P at the Σ13 symmetric tilt grain boundary of fcc Cu with boundary plane (320) and tilt axis [001], one solute per 0.69 nm² of GB, occupying the Cu site that is most compressed; DFT-r2SCAN (remark: this method missed its lab check); segregation energy from a substitutional site in bulk Cu (negative if bound): -0.80 eV